DFT results

Compound, Symmetry, Method, Result
Al6 As3 P2 Sb1, "P3m1, trigonal", PET-MAD-S 1.6 (machine-learned potential), elastic constant C44 32.36 GPa; Poisson's ratio (Hill average) 0.263; Vickers hardness (empirical estimate) 5.820 GPa; longitudinal speed of sound in a polycrystal 5.929 km/s; transverse speed of sound in a polycrystal 3.361 km/s; elastic Debye temperature 390.5 K
strontium silver germanide SrAgGe₃, "I4mm, tetragonal", MACE-MPA-0 (machine-learned potential), elastic constant C44 19.48 GPa; Poisson's ratio (Hill average) 0.385; longitudinal speed of sound in a polycrystal 3.473 km/s; transverse speed of sound in a polycrystal 1.503 km/s; elastic Debye temperature 178.4 K
WNbC, P-3m1, PET-MAD-S 1.6 (machine-learned potential), elastic constant C44 73.41 GPa; Poisson's ratio (Hill average) 0.337; longitudinal speed of sound in a polycrystal 5.703 km/s; transverse speed of sound in a polycrystal 2.829 km/s; elastic Debye temperature 399.6 K
lithium gallium diselenide (LiGaSe₂), "P3m1, trigonal", DFT-PBEsol, elastic constant C44 8.81 GPa; Poisson's ratio (Hill average) 0.331; longitudinal speed of sound in a polycrystal 3.528 km/s; transverse speed of sound in a polycrystal 1.772 km/s; elastic Debye temperature 208.3 K
Li1 N1 Sr2 Te1, "P4/mmm, tetragonal", DFT-PBEsol, elastic constant C44 38.42 GPa; Poisson's ratio (Hill average) 0.200; longitudinal speed of sound in a polycrystal 4.635 km/s; transverse speed of sound in a polycrystal 2.839 km/s; elastic Debye temperature 328.0 K
CsYTe2, R3m, PET-OMat-S+D3(BJ) (machine-learned potential), elastic constant C44 18.20 GPa; Poisson's ratio (Hill average) 0.264; longitudinal speed of sound in a polycrystal 3.146 km/s; transverse speed of sound in a polycrystal 1.782 km/s; elastic Debye temperature 175.0 K
C2 Hf4 S1 Si1, "P6̄m2, hexagonal", PET-OMat-S (machine-learned potential), elastic constant C44 123.8 GPa; Poisson's ratio (Hill average) 0.237; longitudinal speed of sound in a polycrystal 5.290 km/s; transverse speed of sound in a polycrystal 3.106 km/s; elastic Debye temperature 412.8 K
silver titanium telluride Ag₄TiTe₄, "I4̄2m, tetragonal", PET-OMAD-S+D3(BJ) (machine-learned potential), elastic constant C44 6.82 GPa; Poisson's ratio (Hill average) 0.417; longitudinal speed of sound in a polycrystal 3.177 km/s; transverse speed of sound in a polycrystal 1.197 km/s; elastic Debye temperature 134.8 K
As4 In7 P1 Sb2, "R3m, rhombohedral", DFT-PBEsol, elastic constant C44 21.44 GPa; Poisson's ratio (Hill average) 0.304; Vickers hardness (empirical estimate) 3.529 GPa; longitudinal speed of sound in a polycrystal 3.878 km/s; transverse speed of sound in a polycrystal 2.056 km/s; elastic Debye temperature 221.2 K
lutetium indium selenide LuInSe₂, "R3m, rhombohedral", PET-OMat-S (machine-learned potential), elastic constant C44 15.41 GPa; Poisson's ratio (Hill average) 0.285; longitudinal speed of sound in a polycrystal 3.076 km/s; transverse speed of sound in a polycrystal 1.687 km/s; elastic Debye temperature 184.4 K
indium aluminum antimonide In₂Al₅Sb₇, "I4̄m2, tetragonal", PET-OMat-S+D3(BJ) (machine-learned potential), elastic constant C44 33.20 GPa; Poisson's ratio (Hill average) 0.287; Vickers hardness (empirical estimate) 3.727 GPa; longitudinal speed of sound in a polycrystal 4.192 km/s; transverse speed of sound in a polycrystal 2.291 km/s; elastic Debye temperature 242.9 K
Al1 Cl2 F2 K1, "P4/mmm, tetragonal", PET-OMat-S (machine-learned potential), elastic constant C44 24.05 GPa; Poisson's ratio (Hill average) 0.243; longitudinal speed of sound in a polycrystal 6.042 km/s; transverse speed of sound in a polycrystal 3.519 km/s; elastic Debye temperature 436.4 K
intermetallic SrLa, "P4/nmm, tetragonal", MACE-MPA-0 (machine-learned potential), elastic constant C44 14.06 GPa; Poisson's ratio (Hill average) 0.268; longitudinal speed of sound in a polycrystal 2.902 km/s; transverse speed of sound in a polycrystal 1.635 km/s; elastic Debye temperature 152.9 K
HfPt2Au, P4/mmm, MACE-MPA-0 (machine-learned potential), elastic constant C44 76.43 GPa; Poisson's ratio (Hill average) 0.352; longitudinal speed of sound in a polycrystal 4.090 km/s; transverse speed of sound in a polycrystal 1.954 km/s; elastic Debye temperature 255.3 K
lanthanum iron antimonide La₃FeSb, "P4mm, tetragonal", PET-OMat-S (machine-learned potential), elastic constant C44 5.03 GPa; Poisson's ratio (Hill average) 0.374; longitudinal speed of sound in a polycrystal 2.978 km/s; transverse speed of sound in a polycrystal 1.335 km/s; elastic Debye temperature 145.8 K
intermetallic MgZnAl, "I4mm, tetragonal", PET-MAD-S 1.6 (machine-learned potential), elastic constant C44 22.56 GPa; Poisson's ratio (Hill average) 0.292; longitudinal speed of sound in a polycrystal 5.046 km/s; transverse speed of sound in a polycrystal 2.734 km/s; elastic Debye temperature 352.5 K
intermetallic CaPtAl, "P4/nmm, tetragonal", PET-MAD-S 1.6 (machine-learned potential), elastic constant C44 34.78 GPa; Poisson's ratio (Hill average) 0.318; longitudinal speed of sound in a polycrystal 3.922 km/s; transverse speed of sound in a polycrystal 2.025 km/s; elastic Debye temperature 244.2 K
intermetallic SrNi₂Zn₃, "P6/mmm, hexagonal", PET-OMat-S (machine-learned potential), elastic constant C44 45.51 GPa; Poisson's ratio (Hill average) 0.298; longitudinal speed of sound in a polycrystal 4.375 km/s; transverse speed of sound in a polycrystal 2.346 km/s; elastic Debye temperature 303.9 K
silver zinc aluminum oxide AgZn₂AlO₄, "I4̄2m, tetragonal", PET-OMat-S (machine-learned potential), elastic constant C44 43.42 GPa; Poisson's ratio (Hill average) 0.374; longitudinal speed of sound in a polycrystal 5.528 km/s; transverse speed of sound in a polycrystal 2.483 km/s; elastic Debye temperature 358.0 K
calcium tungsten sulfide CaWS₄, "I4₁/a, tetragonal", SevenNet-0+D3(BJ) (machine-learned potential), elastic constant C44 10.06 GPa; highest zone-centre vibration of the computed cell 479.1 cm⁻¹; Poisson's ratio (Hill average) 0.371; longitudinal speed of sound in a polycrystal 3.563 km/s; transverse speed of sound in a polycrystal 1.615 km/s; elastic Debye temperature 189.9 K
intermetallic SrCaAuBi, "F4̄3m, cubic", BEEF-vdW, elastic constant C44 13.39 GPa; Poisson's ratio (Hill average) 0.267; longitudinal speed of sound in a polycrystal 2.899 km/s; transverse speed of sound in a polycrystal 1.636 km/s; elastic Debye temperature 172.5 K
titanium molybdenum niobium carbide TiMo₂Nb₃C₃, "R3, rhombohedral", MACE-MPA-0 (machine-learned potential), elastic constant C44 54.03 GPa; Poisson's ratio (Hill average) 0.350; longitudinal speed of sound in a polycrystal 6.617 km/s; transverse speed of sound in a polycrystal 3.175 km/s; elastic Debye temperature 449.3 K
As1 B3 In2 P4, "R3m, rhombohedral", PET-MAD-S 1.6 (machine-learned potential), elastic constant C44 33.72 GPa; Poisson's ratio (Hill average) 0.287; Vickers hardness (empirical estimate) 7.057 GPa; longitudinal speed of sound in a polycrystal 5.897 km/s; transverse speed of sound in a polycrystal 3.223 km/s; elastic Debye temperature 416.1 K
BaBi, P-62m, PET-OMat-S (machine-learned potential), elastic constant C44 15.36 GPa; Poisson's ratio (Hill average) 0.232; longitudinal speed of sound in a polycrystal 2.566 km/s; transverse speed of sound in a polycrystal 1.515 km/s; elastic Debye temperature 138.8 K